Computed values

HISS predicts that the Al_Ga–Li_Ga center in gallium nitride (GaN) (spin state with total moment 2 μB for defect charge 0 and 1 μB for defect charge -1) (remark: such values missed their lab check) has a photon energy of vertical emission on electron capture at charge 0, if radiative of 2.19 eV, an E_opt (vertical), electron photoionization to the conduction band from charge -1 of 3.82 eV, an Eem^vert (h⁺ capture, initial q = -1) of 0.24 eV and a vertical absorption energy for exciting a valence band electron to the defect at charge 0 of 1.87 eV. HSE06 ΔSCF on r2SCAN+rVV10 geometries gives a Co atom (in C11H10Co2O5; bonded to 4 C and Co, and to O of the surface) of the adsorbed product of the step CCTBA → CO* + C11H10Co2O5* (CCTBA dissociates at its Co-C bond) on bare α-Al2O3(0001) (coverage 0.73 per nm²) (remark: its lab check passed, but had no case like this; its calibration, in a metal, may not carry over; the product may have lower forms; less sure for a transition metal in a compound) a BE(Co 2p3/2) relative to E_vac of the surface prior to adsorption (single-line experimental calibration) of 785.56 eV. DFT (PBEsol) predicts that tungsten carbide (WC) (P-6m2, hexagonal) (WC-type crystal, [0001] tensile test, cell otherwise free to relax) (remark: past the first instability in r2SCAN) has a true stress at 30% elongation of 109.5 GPa, a true stress at 32.5% elongation of 108.3 GPa and a true stress at 35% elongation of 106.0 GPa. HSE06-D3(BJ)//r2SCAN+rVV10 predicts that the reaction HfH2* + 2 F* → Hf vacancy + HfH2F2(g) at a top Hf atom (originally bonded to 6 F) on amorphous form of HfOF2 (1.39 nm² slab cell) (remark: not checked against measurements; one site of one small amorphous model) has an energy to desorb the etch product of 2.83 eV. one-shot HSE06 on r2SCAN+rVV10 orbitals and geometries gives a free-standing (10-11) film of 6 cation layers cut from hexagonal (P-3m1) La2O3 (5 H2O adsorbed per side per 55 Å², (2×1) surface unit cell, indices of the 3.9 × 3.9 × 6.1 Å bulk cell) (remark: the same calculation in r2SCAN+rVV10 missed its lab check) a surface energy (mean of both faces, relative to the crystal and free H2O at 0 K) of -0.83 J m⁻² and an average adsorption energy E_ads per H2O molecule, referenced to the clean slab (negative if favourable) of -1.387 eV. HSE06 ΔSCF on r2SCAN geometries predicts that the Ag_Zn–F_O center in zinc oxide (ZnO) (charge 0, atom: Ag with 3 O at 2.23 Å and 1 F at 2.55 Å, part of the defect) (remark: such values missed their lab check, which had only other elements) has an Ag 3d BE shift referenced to the silver-on-zinc defect with charge -1 of 0.85 eV. B3LYP-D4/C-PCM predicts that the fourth transition state in the aqueous cleavage of the Si-N bond of Si(CH3)(NH2)2-NHSiH3 (a cluster model of SiCN) by water (helped by NH3) (3 further explicit waters, etchant at 1 mol/L, associative path; at this point: H transfer) has a Si–N_LG distance (LG: leaving group) of 2.013 angstrom and a magnitude of the imaginary vibrational frequency of 751 1/cm. RPBE//rev-vdW-DF2 predicts that CHCHCHC* + O* -> CCHCHC* + OH* on Rh (100) (remark: not checked against measurements) has a ΔE_rxn (species adsorbed separately) of -0.51 eV.